{"compound": "BiYRbH", "space_group": "R3m, No. 160", "method": "GGA-PBEsol", "remark": "doubtful", "me* [m_0]": 1.76}
{"compound": "Al₃Mn₃SiGe₂", "space_group": "Amm2, No. 38", "method": "GGA-PBEsol", "me* [m_0]": 0.96}
{"compound": "ScCs₂I₅", "space_group": "P4/mmm, No. 123", "method": "GGA-PBEsol", "remark": "doubtful", "me* [m_0]": 2.26}
{"compound": "TaMg₂N₃", "space_group": "C2/c, No. 15", "system": "+0.75% uniaxial strain parallel to [010]", "method": "r²SCAN", "me* [m_0]": 0.61}
{"compound": "K2I3Br", "space_group": "C2/m", "method": "GGA-PBEsol", "me* [m_0]": 0.60}
{"compound": "C14H14N4O4", "space_group": "P-1", "system": "at 4 GPa", "method": "DFT-LDA", "me* [m_0]": 2.34}
{"compound": "Mg₂Cd₅Se₇", "space_group": "R3m, No. 160", "method": "AM05", "me* [m_0]": 0.10}
{"compound": "TiSi2O6", "space_group": "C222", "system": "at 5 GPa", "method": "GGA-PBEsol", "remark": "doubtful", "me* [m_0]": 2.80}
{"compound": "La4SnPbO10", "space_group": "P2/m", "system": "+4.5% uniaxial strain along [010]", "method": "r²SCAN", "me* [m_0]": 0.44}
{"compound": "Hf₃Si₂GeN₈", "space_group": "Cm, No. 8", "system": "under an applied pressure of 10 GPa", "method": "GGA-PBEsol", "me* [m_0]": 0.28}
{"compound": "Rb₃K₃H₄F₂", "space_group": "C2, No. 5", "method": "r²SCAN+D3(BJ)-ATM+SOC", "me* [m_0]": 0.66}
{"compound": "BAl₃P₃As", "space_group": "P3m1, No. 156", "method": "GGA-PBEsol", "me* [m_0]": 0.21}
{"compound": "Sc₂S₃", "space_group": "Fddd, No. 70", "system": "ε_biax = +1.2% in the (001) plane", "method": "r²SCAN+D3(BJ)", "remark": "doubtful", "me* [m_0]": 0.48}
{"compound": "CdLi₂GeS₃Se", "space_group": "Cm, No. 8", "method": "SCAN", "me* [m_0]": 0.24}
{"compound": "Sc₂TlRbTe₄", "space_group": "P-6m2, No. 187", "method": "GGA-PBEsol", "me* [m_0]": 0.61}
{"compound": "BiAu₂Cs₄P", "space_group": "Amm2, No. 38", "method": "HSE", "me* [m_0]": 0.27}
{"compound": "NbLi₃SeTe₃", "space_group": "R3m, No. 160", "method": "vdW-DF3-opt2", "me* [m_0]": 1.31}
{"compound": "Al₆Se₅S", "space_group": "P3m1, No. 156", "system": "under an applied pressure of 2 GPa", "method": "r²SCAN+D3(BJ)", "me* [m_0]": 0.42}
{"compound": "NiPt₄Ti₅Ge₅", "space_group": "R3m, No. 160", "system": "under an applied pressure of 6 GPa", "method": "r²SCAN", "me* [m_0]": 2.32}
{"compound": "C₂N₂Te₃", "space_group": "Pnma, No. 62", "system": "ε_biax = +2.4% in the (100) plane", "method": "rVV10", "me* [m_0]": 0.61}
{"compound": "CuAl2AsSe2", "space_group": "I-4m2", "system": "on the lattice of CuAl2PSe2", "method": "MS-B86bl", "me* [m_0]": 0.22}
{"compound": "orthorhombic tridymite (SiO₂)", "space_group": "C222₁, No. 20", "method": "M11-L", "me* [m_0]": 0.73, "measured": "SiO2 (amorphous): electron mass = 0.5 m_e (film, tunnelling effective mass, thermally grown thin oxide, Fowler-Nordheim tunnelling)"}
{"compound": "Cd₅Mg₂STe₆", "space_group": "Cm, No. 8", "system": "-2% uniaxial strain parallel to [010]", "method": "r²SCAN", "me* [m_0]": 0.14}
{"compound": "C₁₈H₄I₄N₄S₄", "space_group": "P-1, No. 2", "system": "under an applied pressure of 2 GPa", "method": "MS1", "remark": "doubtful", "me* [m_0]": 1.20}
{"compound": "In2GaPAs2", "space_group": "Pm", "method": "r²SCAN", "remark": "doubtful: the gap is so narrow that the bands may be inverted", "me* [m_0]": 0.03}
{"compound": "wurtzite CuH", "system": "ε_biax = +2.4% in the (0001) plane", "method": "DFT-LDA", "me* [m_0]": 0.15}
{"compound": "Cs2K4I5Br", "space_group": "Amm2", "system": "+3.6% shear strain between [001] and [010]", "method": "HISS+SOC", "me* [m_0]": 0.37}
{"compound": "Ga₂STe₂", "space_group": "Imm2, No. 44", "method": "HSEsol", "remark": "doubtful", "me* [m_0]": 0.30}
{"compound": "Ti₂ZrPbO₇", "space_group": "P2₁/m, No. 11", "system": "constrained to the PbHf₂ZrO₇ lattice", "method": "GGA-PBEsol", "me* [m_0]": 3.46}
{"compound": "PbSr₄S₅", "space_group": "I4/mmm, No. 139", "method": "TASK", "me* [m_0]": 0.26}
{"compound": "Sc₂LuMg₃N₃O₃", "space_group": "C2/m, No. 12", "method": "HISS", "me* [m_0]": 0.31}
{"compound": "brannerite-type ZnV2O6", "space_group": "C2/m", "system": "-1% uniaxial strain along [001]", "method": "r²SCAN", "me* [m_0]": 1.65}